| Formula | System | Theory | Remark | ¹⁷⁷Hf isotropic hyperfine parameter a_iso [MHz] | Axial hyperfine constant b of hafnium-177 with A∥ = a + 2b [MHz] |
|---|---|---|---|---|---|
| m-hafnium dioxide | point defect V(O), charge -1, spin 1/2, on the O site with 4 Hf at a mean 2.20 Å, about C1 symmetry, nucleus: Hf with 6 O at 2.05 to 2.25 Å, 3.39 Å from the atom with the most spin | PBEsol on HSE06 geometries | hardly checked against measurements for such a metal; the orbital term is left out, and may be large; the isotropic part lacks core polarization | 35.0 | 3.63 |